First-principles data

HSE06-D3(BJ)//r2SCAN+rVV10 gives the reaction N-H* + AlCl3 → N-AlCl2* + HCl (first ligand exchange) on (NH2 + H)/Si(100)-(2×1) at one pair per dimer with all NH2 along the same edge of the row (simulation box cross-sectional area: 1.18 nm2) (remark: not checked against measurements) an adsorption energy before reaction (negative if bound) of -2.21 eV, a reaction energy (from the separated reactants to the separated products) of -0.89 eV, a reaction energy (from the separated reactants to the separated products, at the best site found) of -0.94 eV, a reaction energy (from the separated reactants to the adsorbed products, before desorption) of -1.28 eV and a desorption energy of the gaseous product of 0.39 eV. hybrid DFT (HSE06) predicts that a S-for-O substitution (S_O) in cassiterite (SnO2) (charge +1, spin 1/2, about C2v symmetry, nucleus: O with 3 Sn at 2.07 to 2.08 Å, 2.9 Å from the atom with the most spin, mean of 4 alike) (remark: this charge is never the stable one) has a principal ¹⁷O hyperfine value (smallest in size) of 0.77 MHz, a principal ¹⁷O hyperfine value (middle in size) of 1.19 MHz, a principal ¹⁷O hyperfine value (largest in size) of -11.6 MHz and a core-polarization part of the isotropic ¹⁷O hyperfine coupling of 3.19 MHz. ωB97M-V//r2SCAN+rVV10 gives the ligand transfer F* + GaCl3 → Cl* + GaFCl2, which hands Cl to a top In atom (originally bonded to 3 O and 3 F) on In2O3(111) (bixbyite, Ia-3, fluorinated surface, 3.4 F/nm²) (periodic surface cell, 1.78 nm² in area) (remark: not checked against measurements) a reaction energy (from the separated reactants to the separated products) of -0.06 eV, a reaction energy (from the separated reactants to the adsorbed products, before desorption) of -2.37 eV and a desorption energy of the gaseous product of 2.31 eV. rev-vdW-DF2//r2SCAN+rVV10 predicts that the reaction In (adatom) + Si (top layer) → In (top layer) + Si (adatom) (an adatom's exchange into the top layer) on biaxially strained (+3.0%) clean Si(001)-(2×1) (slab model with a 2.51 nm² lateral cell) (remark: not checked against measurements; a bare dimer is flat rather than buckled in some state; its electronic state is in doubt; on this stretched face a flat dimer may be lower) has a reaction energy of 0.92 eV and a reaction energy (to the product, at the best site found) of 0.74 eV. PBEsol ΔSCF on r2SCAN+rVV10 geometries gives a surface Ti atom (bonded to 6 O; 1.4 Å below the adsorbate-free surface's top heavy atom) beside the adsorbed product of the step O-H* + Ti(OEt)4 → O-Ti(OEt)3* + EtOH on hydroxylated anatase TiO2(001), with 4.7 terminal OH per nm² (coverage 0.78 per nm²) (remark: its lab check passed, but had no case like this; the real surface's full reconstruction is left out; its calibration, in a metal, may not carry over; the product may have lower forms; less sure for a transition metal in a compound) a core-level Ti 2p3/2 binding energy (from the vacuum level of the adsorbate-free surface, calibrated to one measured line) of 462.68 eV. hybrid DFT (HSE06) gives a Ca-for-Hf substitution (Ca_Hf) in 1T-HfS2 (P-3m1) (remark: may be too deep; not converged with the cell's size; a charge may not be stable) a transition level above valence band (0/-1) of 0.10 eV, a transition level below conduction band (0/-1) of 1.76 eV, a transition level above valence band (-1/-2) of 0.33 eV and a transition level below conduction band (-1/-2) of 1.54 eV. r2SCAN+rVV10 predicts that a Si atom (in Br3Si; bonded to 3 Br, and to O of the surface) of reacted SiBr4 (split into Br3Si (on Hf and O) and Br (on Hf)) on bare monoclinic-phase HfO2 (-111) substrate (θ = 0.76 nm⁻²) (remark: other products may be lower) has a shortest bond length Si-Br of 2.18 Å, a longest bond length Si-Br of 2.23 Å, a bond length Si-O (to the surface) of 1.59 Å and a height above the adsorbate-free surface's top heavy atom of 1.6 Å. r2SCAN+rVV10 predicts that a shorted MIM capacitor with a wurtzite AlN(0001) dielectric and Pt(111) electrodes (8 cation planes thick, fcc Pt strained to fit the film, abrupt single-domain model, with 1/3 H added for each outermost cation at its top interface, polarized toward the top interface, at the interface that the polarization points toward) (remark: not checked against measurements; an electrode reconstructed) has an areal density of contacts from the film's H to the electrode's Pt of 12.0 per nm², a shortest length of contacts from the film's H to the electrode's Pt of 1.78 Å, a mean length of contacts from the film's H to the electrode's Pt of 1.79 Å, an areal density of contacts from the film's Al to the electrode's Pt of 24.0 per nm², a shortest length of contacts from the film's Al to the electrode's Pt of 2.58 Å and a mean length of contacts from the film's Al to the electrode's Pt of 2.75 Å. RPBE//rev-vdW-DF2 predicts that the reaction AlH(CH3)2Cl* + RuCl(CO)3* → Al(CH3)2Cl* + RuHCl(CO)3* on Al/Ru-terminated RuAl(110) (remark: the path's real top is probably higher; only an estimate, as no saddle converged) has an activation barrier from the separately adsorbed reactants of 1.21 eV. DFT (r2SCAN) gives a Ga atom (bonded to 4 O; 3.98 Å from the defect) at interstitial H (charge -1; as a hydroxyl; nearest metals Ga at 2.5 Å, Zn at 2.6 Å, Ga at 2.7 Å, Zn at 2.7 Å and Zn at 2.7 Å) in amorphous Ga-Zn mixed oxide with a molar Ga-to-Zn ratio of 1:2 (remark: not checked against measurements; a learned potential made the glass; metals trap two of the electrons, and in HSE06 such forms are almost never as stable as charge +1; without the cell's charged background, about 0.2 eV higher per unit of positive charge; with the core hole its sign may differ) an initial-state Ga 1s binding-energy shift (relative to its element's mean in the defect-free film) of -0.35 eV and an initial-state Ga 1s binding-energy shift (relative to the same atom without the defect) of -0.04 eV. RPBE-D3//r2SCAN+rVV10 gives GaMe3 adsorbed on GaAs(100)-(2×2), ending in As-S pairs (coverage 0.78 per nm², reacted: split into GaC2H6 (on As and S) and CH3 (on As), 1 Ga-C bond opened) (remark: not checked against measurements; other products may be lower) a reactive adsorption energy from the gas (negative if exothermic) of -1.81 eV. LAK on r2SCAN geometries gives an In atom (bonded to 4 O and 1 H; to 5 O without the defect; 2.12 Å from the defect) at an O vacancy holding two H (charge +2; as one H on metal and a hydroxyl; the missing O was bonded to 3 In; nearest metals In at 2.1 Å, In at 2.1 Å, In at 2.2 Å, In at 3.0 Å and In at 3.5 Å) in amorphous multicomponent oxide with In, Ga and Zn cations in a mole ratio of 4:1:1 (remark: such values missed their lab check, which had only other elements; a learned potential made the glass; the structure isn't a minimum in HSE06) a quadrupole coupling C_Q of ¹¹⁵In of -235 MHz. LDA on r2SCAN+rVV10 geometries predicts that a shorted capacitor of tetragonal (P42/nmc) ZrO2 (100) between Ir(110) electrodes (8 cation planes thick, clamped to the polar phase's lattice, pseudocubic indices, fourfold axis in the plane along the polar phase's long axis, fcc Ir strained to fit the film, abrupt single-domain model) (remark: not checked against measurements) has an energy relative to the same capacitor with a polar film of 39 meV per formula unit and a part of the energy relative to the polar capacitor that comes from the two interfaces and the field of 0.06 J/m². DFT (PBEsol) gives silver interfacial diffusion at the coincidence-lattice interface of Cu(111) against Ta-terminated WC-type TaN(0001) (4:3 lattice match, 30° rotation, strains of -0.6% and -0.6% in TaN) (remark: the same calculation in r2SCAN missed its lab check; an idealized interface) a migration barrier of the pair of substitutional Ag and a vacancy on Cu sites (along [-101]) of 0.71 eV and a migration barrier of the pair of substitutional Ag and a vacancy on Cu sites (along [1-21]) of 0.71 eV. r2SCAN+rVV10 predicts that the etch step (*NH)(*O)2SiF + HCl(g) → (*NH)(*O)SiClF + *OH (HCl breaking the Si-O back bond; NH in place of one of the site's O neighbours) on α-cristobalite SiO2(101) at a single-silanol coverage of 4.9 groups/nm² (simulation box with 1.63 nm² in-plane area) (remark: charges from the smooth valence density) has a Bader charge of the reacting O atom at the transition state of -1.53 e, a Bader charge of the reacting Si atom at the transition state of 3.16 e, a Bader charge of the reacting Cl atom at the transition state of -0.74 e and a Bader charge of the reacting H atom at the transition state of 0.67 e. r2SCAN+rVV10 gives the reaction O-H* + InMe3 → O-InMe2* + CH4 (first ligand exchange) on hydroxylated wurtzite ZnO(10-10), with 3.0 terminal OH, 3.0 bridging OH and 3.0 H2O per nm² (1.34 nm² cell) a length of the new In-O bond in the product of 2.24 Å. ωB97M-V/C-PCM//B3LYP-D4 predicts that NH3-facilitated water attack on cluster-modeled SiGe (SiH(OH)2-GeH3) with Si-Ge bond rupture in an aqueous medium (associative pathway, 3 additional explicit waters, etchant concentration 1 mol/L) (remark: this method missed its lab check; ωB97M-V's barriers for Ge and SiGe are far above those from measured etch rates) has a Gibbs energy barrier at 25 °C (largest rise from the reactants or any minimum reached first) of 52.4 kJ/mol and a log10 of the Eyring rate per bond in s⁻¹ (25 °C, 1 mol/L of etchant) of 3.6. binary-encounter-Bethe (BEB) theory on G0W0 levels//ωB97X-D3(BJ) gives gaseous NbO(OH)3 (name: trihydroxooxoniobium) (remark: not checked against measurements) a total electron-impact ionization cross section at 100 eV of 12.1 Å², a total electron-impact ionization cross section at 200 eV of 10.3 Å², a total electron-impact ionization cross section at 500 eV of 6.43 Å² and a total electron-impact ionization cross section at 1000 eV of 3.99 Å². DFT (r2SCAN) gives cleavage through a sheet of Ag on Cu sites in the (111) plane of Cu (Fm-3m) (18.09 Ag per nm² or 1 per primitive cell of the plane, neutral cell, cut between atomic planes 2.06 Å apart) (remark: not checked against measurements) a change in the rigid work of separation per Ag atom (from the pure crystal's) of -0.36 eV, a peak traction (in rigid separation) of 14.4 GPa and a relative change in the peak traction (from the pure crystal's) of -34.9 %. DFT (r2SCAN) gives Co on Ti's site in TiSi (Pnma) a Bader charge of Co of 0.02 e, a magnetic moment of Co of 1.28 μB, a relaxation volume of -4.3 Å³ and a shortest Co-Si distance of 2.44 Å. HSE06-D3(BJ)//r2SCAN+rVV10 gives the etch reaction SrF2(s) + 2 C2H6(g) → Sr(C2H5)2(g) + 2 HF(g) of SrF2 bulk (Fm-3m) (remark: only r2SCAN+rVV10 has a lab check's verdict) an overall reaction energy per atom removed of 10.21 eV. hybrid DFT (HSE06) predicts that a missing O atom near the Si(110) interface with nitrided SiO2 (d = 3.4 Å from interface 1 into a-SiO2, local coordination 2 × Si) (remark: one site in one model; a metastable level; this method missed its lab check) has a mass-weighted displacement ΔQ between the charge states (+2/+1) of 3.8 amu^½ Å. DFT (r2SCAN) predicts that O vacancy with added F near the amorphous La2O3/amorphous SiO2 interface (z = 0.3 Å into amorphous SiO2, with z = 0 at interface 1) (remark: one site in one model; the glass itself may hold the carrier; includes a wider rearrangement of the stack; its depth differs with its charge; the same calculation in HSE06 missed its lab check) has a transition level above valence band of amorphous La2O3 (+1/-1) of 2.96 eV. HSE06 on r2SCAN geometries gives a Ga atom (neighbours O at 1.88, 1.89, 2.02 and 2.06 Å; H at 1.66 Å; nearest metal Zn at 3.04 Å; 1.66 Å from the defect) at interstitial H (charge -1; as H on metal; nearest metals Ga at 1.7 Å, Ga at 1.8 Å, Ga at 2.6 Å, Zn at 2.7 Å and In at 3.1 Å) in amorphous multicomponent oxide with In, Ga and Zn cations in a mole ratio of 1:4:1 (remark: such values missed their lab check; a learned potential made the glass; usually not the lowest form at this charge) a quadrupole coupling C_Q of ⁷¹Ga of -13.3 MHz and a field-gradient asymmetry η of 0.17. HSE06 on r2SCAN geometries predicts that an In atom (bonded to 5 O; 3.93 Å from the defect) at an O vacancy (charge +2; the missing O was bonded to 3 In and 1 Zn; nearest metals Zn at 2.0 Å, In at 2.4 Å, In at 2.5 Å, In at 2.6 Å and In at 3.3 Å) in amorphous In-Zn oxide (In:Zn = 2:1) (remark: such values missed their lab check, which had only other elements; a learned potential made the glass) has a quadrupole coupling C_Q of ¹¹⁵In of 226 MHz. LAK on r2SCAN geometries predicts that an In atom (bonded to 6 O at 2.01 to 2.59 Å) in amorphous multicomponent oxide with In, Ga and Zn cations in a mole ratio of 2:3:1 (quenched, defect-free, sample ID 8) (remark: such values missed their lab check, which had only other elements; a learned potential made the glass) has a quadrupole coupling C_Q of ¹¹⁵In of -253 MHz. LDA on r2SCAN+rVV10 geometries predicts that Y_Hf–V_O complex at the 180° (110) domain wall in orthorhombic Pca2_1 Hf0.5Zr0.5O2 (tetragonal displacement pattern reversed, zero shift between polar layers, layered cation ordering alternating along the c axis, defect pair with q = +1 at (0, 0, 0) and (0.25, -0.25, 0.25) in nonpolar parent coordinates, O site of coordination number 3, areal pair density 1/(74 Å²) on the wall) (remark: not checked against measurements; uncorrected for its images' field, which can attract the wall) has a binding energy to the wall (positive if they attract) of 0.914 eV and a size of its energy difference between the two domains of 0.000 eV. TASK on r2SCAN geometries gives In2O3:Tl (Ia-3, [Tl] = 4.8×10²⁰ cm⁻³, 1.56% of In sites) (periodic supercell, dopant charge state q = 0, site next to 6 O, undoped r2SCAN cell parameters, site point group 2, SOC not included) (remark: the same calculation in HSE06 missed its lab check; another form is close in energy, and other methods may prefer it; other states lie between the host-like edges) a calculated change in the band gap on doping (between the host-like band edges) of -0.070 eV. DFT (r2SCAN) predicts that cleavage through a sheet of Re on Co sites in the (111) plane of CoSi2 (Fm-3m) (fluorite-type structure, 2.05 Re per nm² (1 per 4 primitive surface cells), charge-neutral cell, cleaved between atomic planes 1.53 Å apart, Si-terminated on both sides) has a traction (at a rigid opening of 0.25 Å) of 26.0 GPa, a traction (at a rigid opening of 0.45 Å) of 29.4 GPa, a traction (at a rigid opening of 0.65 Å) of 26.7 GPa, a traction (at a rigid opening of 0.9 Å) of 20.6 GPa, a traction (at a rigid opening of 1.4 Å) of 8.38 GPa and a traction (at a rigid opening of 2.2 Å) of 2.14 GPa. transition-state theory on rev-vdW-DF2//r2SCAN+rVV10 predicts that the etch step (*Ge)GeF3 + HF(g) → *GeH + GeF4(g) (HF breaking the last Ge-Ge back bond; once the site has reacted with 2 F2) on Si0.5Ge0.5(100)-(2×1), with one F on each dimer atom (1.22 nm² cell) (remark: r2SCAN+rVV10 missed its lab check on barriers; one random arrangement of the alloy) has a log10 of the rate of crossing the barrier in s⁻¹ (from the gas at 1 Torr, per free site, 25 °C) of -23.1, a log10 of the rate of crossing the barrier in s⁻¹ (from the gas at 1 Torr, per free site, 250 °C) of -12.2, a log10 of the rate of crossing the barrier in s⁻¹ (from the gas at 1 Torr, per free site, 600 °C) of -6.3, a log10 of the rate constant of crossing the barrier in s⁻¹ (from the adsorbed state, 25 °C) of -19.0, a log10 of the rate constant of crossing the barrier in s⁻¹ (from the adsorbed state, 250 °C) of -5.7 and a log10 of the rate constant of crossing the barrier in s⁻¹ (from the adsorbed state, 600 °C) of 1.4. hybrid DFT (HSE06) gives the Mg-Mg pair (Mg_B–Mg_B) in cubic BN (most stable geometry for each charge state) (remark: not checked against measurements) a relaxation volume (charge 0) of 19.8 Å³, a slope of the formation energy with tensile biaxial strain in the (001) plane (charge 0, minimum over orientations) of -818 meV/%, a slope of the formation energy with tensile biaxial strain in the (001) plane (charge 0, maximum over orientations) of -699 meV/%, a slope of the formation energy with tensile strain under uniaxial stress along [110] (charge 0, minimum over orientations) of -443 meV/% and a slope of the formation energy with tensile strain under uniaxial stress along [110] (charge 0, maximum over orientations) of -262 meV/%. DFT (r2SCAN) gives an O atom (bonded to 1 In and 2 Ga; 3.20 Å from the defect) (the lower in shift of 2 such) at an O vacancy (charge 0; the missing O was bonded to 3 Ga; nearest metals Ga at 1.4 Å, Ga at 1.6 Å, Ga at 2.8 Å, Ga at 3.2 Å and Ga at 3.4 Å) in amorphous In-Ga mixed oxide with a molar In-to-Ga ratio of 1:5 (remark: not checked against measurements; a learned potential made the glass; with the core hole its sign may differ) an initial-state O 1s binding-energy shift (relative to its element's mean in the defect-free film) of -0.17 eV and an initial-state O 1s binding-energy shift (relative to the same atom without the defect) of 0.07 eV.